Simulation summary

According to rev-vdW-DF2, the band of the bend of SiH bonded to three Si (8 modes per cell) at the reacting site after the step Si-H* + MoCl5 → Si-MoCl4* + HCl on Si(100)-(2×1):H with one H bonded to each Si of every dimer (A_cell = 1.2 nm²) (remark: the product may have lower forms) has an intensity-weighted ⟨ν̃_harm⟩ of 598 1/cm.
At the r2SCAN level, the boron–sodium complex (B_Si–Na_i) in α-quartz SiO2 (charge +1, C1 symmetry, local vibrational mode: the 4th highest of 4, in a phonon gap) (remark: its lab check passed, but had no case like this; may lie within the host's longitudinal optical band) shows a harmonic wavenumber of 888 1/cm and an ω_harm (defect B: ¹¹B → ¹⁰B) of 894 1/cm.